Calculated properties

Os<sub>5</sub>Tb<sub>12</sub>C<sub>15</sub> [P-62m] / DFT-r2SCAN / avg. Bader charge (Tb): 1.70 e / avg. Bader charge (Os): -0.05 e / avg. Bader charge (C): -1.34 e
C<sub>12</sub>H<sub>16</sub>K<sub>2</sub>N<sub>12</sub>O<sub>16</sub>Zn [C2/m] / r2SCAN+rVV10 / avg. Bader charge (K): 0.91 e / avg. Bader charge (Zn): 1.40 e / avg. Bader charge (C): 1.97 e / avg. Bader charge (O): -1.26 e / avg. Bader charge (N): -1.34 e / avg. Bader charge (H): 0.58 e
Ag<sub>2</sub>ScYGe<sub>2</sub> [P3m1] / DFT-r2SCAN / avg. Bader charge (Y): 1.70 e / avg. Bader charge (Sc): 1.59 e / avg. Bader charge (Ag): -0.70 e / avg. Bader charge (Ge): -0.95 e
AlInSr [C2/m] / DFT-r2SCAN / avg. Bader charge (Sr): 1.30 e / avg. Bader charge (In): -1.03 e / avg. Bader charge (Al): -0.27 e